Simulation summary

We ran r2SCAN on K3Ta3O12B2 [P-62m, No. 189] and found that its density ρ is 5.54 g/cm^3, its energy relative to competing phases is -17 meV per atom and its atomisation energy per atom is 6.51 eV per atom. As measured, it has a density of 5.61 g/cm³ (single crystal, measured density).
We ran r2SCAN on Cr2TaNbO8 [P2] and found that its density ρ is 6.57 g/cm^3 and its atomisation energy per atom is 6.45 eV per atom.
When Nb4SiTe4 [I4/mmm, No. 139] is calculated with r²SCAN+rVV10, the density ρ is 5.24 g/cm^3, the energy relative to competing phases is 36 meV per atom, the atomisation energy per atom is 5.33 eV per atom and the D(EF) is 0.19 per eV per atom.
When Y3Sb [Pm-3m, No. 221] is calculated with PBE, the density ρ is 5.81 g/cm^3, the energy relative to competing phases is 177 meV per atom, the atomisation energy per atom is 4.28 eV per atom and the D(EF) is 1.42 per eV per atom.